Simulation summary

Task: estimate the rVV10 result for Ag2N2C2SO in Pm (remark: doubtful: the cell and its end members may not have kept one structure).
Answer: energy of mixing ΔE_mix (reference states: AgNCO and AgNCS, both in space group P21/m) 29.57 meV per atom